Calculated properties

MoV3 (Fm-3m) by M06-SX -> average DOS within approximately ±0.2 eV of the Fermi level 0.927 states/eV per atom, average Fermi velocity 7.320 10⁵ m/s
HfIn4Ta (P4/mmm), -1% biaxial strain parallel to (001) by r2SCAN -> average DOS within approximately ±0.2 eV of the Fermi level 0.401 states/eV per atom, E_strain 2.549 meV/atom, mean biaxial stress (tension positive) -1.970 GPa
Pd2PtSc (P4/mmm) by PBEsol -> average DOS within approximately ±0.2 eV of the Fermi level 0.750 states/eV per atom, average Fermi velocity 3.537 10⁵ m/s, GH 83.56 GPa, E_Hill 218.3 GPa, C11 263.4 GPa, C12 151.3 GPa
GaAl3N3As (Cm), at 8 GPa by r2SCAN -> average DOS within approximately ±0.2 eV of the Fermi level 0.058 states/eV per atom
Ca3PtSr (Pm-3m) by LDA -> average DOS within approximately ±0.2 eV of the Fermi level 0.636 states/eV per atom
BaPtCd3 (I4mm), on the lattice of BaPtIn3 by LDA -> average DOS within approximately ±0.2 eV of the Fermi level 0.512 states/eV per atom
rhombohedral Sb (R-3m), +2.25% shear strain between [1-100] and [0001] by r2SCAN -> average DOS within approximately ±0.2 eV of the Fermi level 0.053 states/eV per atom, E_strain 1.444 meV/atom, tangential stress 0.633 GPa
MgOSc2Zr (P4/mmm) by mBEEF -> average DOS within approximately ±0.2 eV of the Fermi level 0.633 states/eV per atom
GaLi2Pt (F-43m) by rSCAN -> average DOS within approximately ±0.2 eV of the Fermi level 0.323 states/eV per atom, average Fermi velocity 9.093 10⁵ m/s
IrPdCuGa (F-43m) by optB88-vdW -> average DOS within approximately ±0.2 eV of the Fermi level 0.355 states/eV per atom, average Fermi velocity 5.631 10⁵ m/s
Cu5In (C2/m), +3% biaxial strain parallel to (001) by mTASK -> average DOS within approximately ±0.2 eV of the Fermi level 0.281 states/eV per atom
PdTiZr (I4mm) by HISS+SOC -> average DOS within approximately ±0.2 eV of the Fermi level 0.619 states/eV per atom, average Fermi velocity 4.537 10⁵ m/s
V2GaC (P63/mmc), +3% biaxial strain in the (0001) plane, other dimensions held by optB86b-vdW -> average DOS within approximately ±0.2 eV of the Fermi level 0.613 states/eV per atom, E_strain 25.94 meV/atom, mean biaxial stress (tension positive) 11.07 GPa
MoRu2V3 (P4/mmm) by PBEsol -> average DOS within approximately ±0.2 eV of the Fermi level 0.950 states/eV per atom, GH 108.9 GPa, E_Hill 287.3 GPa, C11 425.8 GPa, C12 191.6 GPa, C13 175.9 GPa
TiO (P-62m), +1.5% biaxial strain in the (0001) plane by HSE06 -> average DOS within approximately ±0.2 eV of the Fermi level 0.069 states/eV per atom, E_strain 7.142 meV/atom, mean biaxial stress (tension positive) 7.217 GPa
PtRh (P4/nmm) by PBEsol -> average DOS within approximately ±0.2 eV of the Fermi level 1.636 states/eV per atom, average Fermi velocity 3.484 10⁵ m/s, direction-averaged ωp 7.567 eV, Drude ħω_p (ab-plane component) 7.913 eV, intraband plasma frequency ωp (E ∥ c) 6.822 eV, direction-averaged ρλ 4.332 10⁻¹⁶ Ω m²
Cu7P (Fm-3m) by rev-vdW-DF2 -> average DOS within approximately ±0.2 eV of the Fermi level 0.313 states/eV per atom
B2 AlNi (Pm-3m), +3% shear, axes [110] and [001] by LDA -> average DOS within approximately ±0.2 eV of the Fermi level 0.398 states/eV per atom, average Fermi velocity 7.178 10⁵ m/s, E_strain 4.500 meV/atom, tangential stress 4.226 GPa
infinite-layer CuO2Sr (P4/mmm), uniaxial strain ∥ [100]: +2.25%, transverse dimensions constant by r2SCAN+D3(BJ) -> average DOS within approximately ±0.2 eV of the Fermi level 0.179 states/eV per atom, average Fermi velocity 6.781 10⁵ m/s
Ag2SrZn2Zr (P-3m1) by r2SCAN+SOC -> average DOS within approximately ±0.2 eV of the Fermi level 0.651 states/eV per atom
Zr2Co2Ag (Immm), -0.75% biaxial strain in the (001) plane by AM05 -> average DOS within approximately ±0.2 eV of the Fermi level 0.922 states/eV per atom, spin polarization ratio near the Fermi energy -2.65 %, max. atomic spin moment ms 0.219 Bohr magnetons
InTiZr (P63/mmc) by PBEsol -> average DOS within approximately ±0.2 eV of the Fermi level 1.145 states/eV per atom, GH 52.68 GPa, E_Hill 136.5 GPa, C11 186.3 GPa, C12 99.69 GPa, C13 62.37 GPa
GeNiPt (F-43m), lattice fixed to that of PdPtGe by LDA -> average DOS within approximately ±0.2 eV of the Fermi level 0.621 states/eV per atom, average Fermi velocity 4.853 10⁵ m/s, max. atomic spin moment ms 0.000 Bohr magnetons
LuScTe (P4/nmm) by optB88-vdW -> average DOS within approximately ±0.2 eV of the Fermi level 0.900 states/eV per atom
Si2TiZr (Pmn21) by r2SCAN -> average DOS within approximately ±0.2 eV of the Fermi level 0.271 states/eV per atom
AlCo2Si (Fm-3m), +1.6% biaxial strain parallel to (110) by PBEsol -> average DOS within approximately ±0.2 eV of the Fermi level 0.372 states/eV per atom, average Fermi velocity 4.813 10⁵ m/s, spin polarization ratio near the Fermi energy 36.17 %, max. atomic spin moment ms 0.603 Bohr magnetons, E_strain 6.699 meV/atom, mean biaxial stress (tension positive) 6.056 GPa
IrNbZr2 (Ama2) by AM05 -> average DOS within approximately ±0.2 eV of the Fermi level 0.973 states/eV per atom
GeMg3Pt3 (R-3m) by optB86b-vdW -> average DOS within approximately ±0.2 eV of the Fermi level 0.415 states/eV per atom
Cu2In (Fd-3m) by PBEsol (remark: doubtful: the average over energy may be far from the value at the Fermi level itself, and can even change the other way) -> average DOS within approximately ±0.2 eV of the Fermi level 0.234 states/eV per atom
Hf3Te2 (I4/mmm), +0.75% biaxial strain parallel to (001) by LDA -> average DOS within approximately ±0.2 eV of the Fermi level 0.543 states/eV per atom
C3Nb2W (Cm) by r2SCAN -> average DOS within approximately ±0.2 eV of the Fermi level 0.596 states/eV per atom, direction-averaged ωp 4.211 eV, direction-averaged ρλ 10.68 10⁻¹⁶ Ω m²
Ti2N (P-3m1), on the lattice of Hf2N by r2SCAN+SOC (remark: doubtful: a control may not isolate what it is meant to, or may not be quite as described) -> average DOS within approximately ±0.2 eV of the Fermi level 0.848 states/eV per atom